CuAg2PTe4 [I-4] by r2SCAN with spin–orbit coupling (remark: The undoped crystal's own electrons and holes change the coefficient by 10 μV/K or more up to 10¹⁹ per cm³ at 300 K, up to 10²⁰ at 600 K and up to 10²⁰ at 900 K, and the second set's often at heavier doping and lower temperature too. Those values hang on the overlap, and on giving electrons and holes the same relaxation time. r2SCAN can close a real gap. HSE06 gives these bands a gap of 0.37 eV) → undoped Seebeck coefficient (300 K) -1 μV/K, undoped Seebeck coefficient (600 K) 12 μV/K, undoped Seebeck coefficient (900 K) 29 μV/K
Bi2SeS2 [Immm] by HSE06 with spin–orbit coupling → undoped Seebeck coefficient (a, 300 K) -176 μV/K, undoped Seebeck coefficient (a, 600 K) -235 μV/K, undoped Seebeck coefficient (a, 900 K) -226 μV/K, undoped Seebeck coefficient (b, 300 K) 112 μV/K, undoped Seebeck coefficient (b, 600 K) 81 μV/K, undoped Seebeck coefficient (b, 900 K) 55 μV/K
Sb2SeS2 [C2/m] by r2SCAN with spin–orbit coupling (remark: The undoped crystal's own electrons and holes change the coefficient by 10 μV/K or more up to 10¹⁸ per cm³ at 900 K, and the second set's often at heavier doping and lower temperature too. Those values hang on the gap, and on giving electrons and holes the same relaxation time. r2SCAN usually makes a gap too narrow. HSE06 gives these bands a gap of 1.36 eV) → undoped Seebeck coefficient (best conducting, 600 K) -359 μV/K, undoped Seebeck coefficient (best conducting, 900 K) -282 μV/K, undoped Seebeck coefficient (second, 600 K) -177 μV/K, undoped Seebeck coefficient (second, 900 K) -186 μV/K, undoped Seebeck coefficient (third, 600 K) -577 μV/K, undoped Seebeck coefficient (third, 900 K) -353 μV/K
Ba3CrN3 [P63/m] by HSE06 with spin–orbit coupling → undoped Seebeck coefficient (a, 300 K) -17 μV/K, undoped Seebeck coefficient (a, 600 K) -39 μV/K, undoped Seebeck coefficient (a, 900 K) -60 μV/K, undoped Seebeck coefficient (c, 300 K) -12 μV/K, undoped Seebeck coefficient (c, 600 K) -15 μV/K, undoped Seebeck coefficient (c, 900 K) -20 μV/K
SnAuPr [P63mc] by hybrid DFT (HSE06) → undoped Seebeck coefficient (300 K) -22 μV/K, undoped Seebeck coefficient (600 K) -20 μV/K, undoped Seebeck coefficient (900 K) -16 μV/K
Zn7CaO8 [P3m1] by r2SCAN with spin–orbit coupling → undoped Seebeck coefficient (900 K) -726 μV/K
Al2BiSb [I-42d] by r2SCAN with spin–orbit coupling (remark: The undoped crystal's own electrons and holes change the coefficient by 10 μV/K or more up to 10¹⁸ per cm³ at 900 K, and the second set's often at heavier doping and lower temperature too. Those values hang on the gap, and on giving electrons and holes the same relaxation time. r2SCAN usually makes a gap too narrow. HSE06 gives these bands a gap of 0.86 eV) → undoped Seebeck coefficient (a, 600 K) -332 μV/K, undoped Seebeck coefficient (a, 900 K) -219 μV/K, undoped Seebeck coefficient (c, 600 K) -295 μV/K, undoped Seebeck coefficient (c, 900 K) -172 μV/K
CaLaON [P4/mmm] by HSE06 with spin–orbit coupling → undoped Seebeck coefficient (a, 600 K) -218 μV/K, undoped Seebeck coefficient (a, 900 K) -154 μV/K, undoped Seebeck coefficient (c, 600 K) -289 μV/K, undoped Seebeck coefficient (c, 900 K) -342 μV/K